DFT results

When GaTi10Sb6 in P-31m is calculated with DFT (r2SCAN), the average Ti Bader charge is 1.08 e, the average Ga Bader charge is -1.27 e and the average Sb Bader charge is -1.58 e.

When AlIn2Au8 in C2/m is calculated with DFT (r2SCAN), the average Au Bader charge is -0.48 e, the average In Bader charge is 0.87 e and the average Al Bader charge is 2.11 e.